DFT results

When an interstitial Rh atom in normal-density a-SiO$_{2}$ generated by bond switching (q = 0, mean over supercells) is calculated with DFT-r2SCAN (remark: the glass is a bond-switching model), the Bader charge of Rh (at the transition state of migration) is 0.07 e, the net spin moment (at the transition state of migration) is 1 μB, the distance from Rh to its nearest atom (at the transition state of migration) is 2.27 Å and the strain energy of the glass (at the transition state of migration) is 0.91 eV.
When substitutional rhodium in Nb in Im$\bar{3}$m is calculated with DFT-r2SCAN, the Bader charge of Rh is -1.51 e, the magnetic moment of Rh is 0 μB, the relaxation volume is -5.3 Å³ and the shortest Rh-Nb distance is 2.83 Å.
When rhodium at the titanium position in Al3 Ti1 in I4/mmm is calculated with DFT-r2SCAN, the Bader charge of Rh is -2.28 e, the magnetic moment of Rh is 0.15 μB, the relaxation volume is -5.3 Å³ and the shortest Rh-Al distance is 2.65 Å.
We ran DFT-r2SCAN on an extra Rh atom in amorphous TiSi2O6 (charge +1, mean over cells) (remark: a learned potential made the glass) and found that its Bader charge of Rh (at the transition state of migration) is 0.72 e, its net spin moment (at the transition state of migration) is 1 μB, its distance from Rh to its nearest atom (at the transition state of migration) is 2.12 Å and its strain energy of the glass (at the transition state of migration) is 0.81 eV.
We ran r2SCAN on r2SCAN+rVV10 geometries on a surface Rh atom (bonded to H and 9 Rh; level with the adsorbate-free surface's top heavy atom) beside the adsorbed product of the step SiH2Cl* → SiH2* + Cl* (earlier: SiH2Cl2 dissociates at its bond to Cl) on bare Rh(111) surface (at a coverage of 1.01/nm²) (remark: the product may have lower forms) and found that its Bader charge of Rh (ground state) is 0.02 e and its Bader charge of Rh (with the core hole, counting its charge) is -0.10 e.